DFT results

SnSSe/ZrS₂ van der Waals bilayer in AbC CbA stacking, upper SnSSe layer with Se facing ZrS₂, S facing vacuum and Sn in between, sites lettered from the bottom, anions in capitals, strained to a common lattice
functional: optB86b-vdW
remark: not checked against measurements
electrostatic potential step (vacuum above minus below): -221.6 mV

parallel bilayer CdCl₂/SnSe₂ with CdCl₂ uppermost, stacked AbC CaB, sites lettered from the bottom, anions in capitals, strained to a common lattice
functional: HSE06-D3(BJ) on r2SCAN+rVV10 geometries
remark: not checked against measurements
electrostatic potential step (vacuum above minus below): 39.7 mV